antiperovskite Ca3SnO (Pm-3m) by DFT-r2SCAN -> magnetization M 0.00 μB per atom
SmRhO3 (Pnma) by DFT-r2SCAN (remark: 4f moments left out) -> magnetization M 0.00 μB per atom
A-type americium(III) oxide by DFT-r2SCAN -> magnetization M 0.00 μB per atom
BaPt2 (Fd-3m) by DFT-PBE -> magnetization M 0.00 μB per atom
K4Na5Lu9O18 (P-3m1) by DFT-r2SCAN -> magnetization M 0.00 μB per atom
Mg2V2O7 (C2/m) by r2SCAN+rVV10 -> magnetization M 0.00 μB per atom
InZrTe2 (R3m) by r2SCAN+rVV10 -> magnetization M 0.00 μB per atom
normal spinel dilithium tetrachlorozincate by DFT-r2SCAN -> magnetization M 0.00 μB per atom
CrAl6 (Cmcm) by DFT-r2SCAN -> magnetization M 0.00 μB per atom
KH4F5 (P4/nbm) by r2SCAN+rVV10 -> magnetization M 0.00 μB per atom
Dy5Pd2Cd (I4/mcm) by DFT-r2SCAN (remark: 4f moments left out; the magnetic order is undecided) -> magnetization M 0.07 μB per atom
Ti3Ge3Sb2S (P21/m) by DFT-r2SCAN -> magnetization M 0.00 μB per atom
AcPd2Cd2 (I4/mmm) by DFT-r2SCAN -> magnetization M 0.00 μB per atom
ZrIrCuSn (F-43m) by DFT-r2SCAN -> magnetization M 0.00 μB per atom
AcMgSi (I4/mmm) by DFT-r2SCAN -> magnetization M 0.00 μB per atom
Zr3Co2RuSb3 (I-4m2) by DFT (LDA) -> magnetization M 0.00 μB per atom
LaRh (Fm-3m) by DFT-PBE -> magnetization M 0.00 μB per atom
LaNiGe2Si (I4mm) by DFT (LDA) -> magnetization M 0.00 μB per atom
LaIrGaSn2 (P4/nmm) by DFT-r2SCAN -> magnetization M 0.00 μB per atom
BaScSn (I4/mmm) by DFT-PBE -> magnetization M 0.00 μB per atom
BaCdZnO3 (C2/m) by DFT-r2SCAN -> magnetization M 0.00 μB per atom
NiRhBi6 (Pmc21) by DFT-r2SCAN -> magnetization M 0.00 μB per atom
MoBS3 (P-3m1) by r2SCAN+D4 -> magnetization M 0.00 μB per atom
Rh2Pt2Au (I4/mmm) by DFT-r2SCAN -> magnetization M 0.00 μB per atom